formula & symmetry & system & method & workfunction [eV] \\
\hline
Pd2Ta (010) & No. 71 & slab thickness = 9.6 Å & HISS & 4.45 \\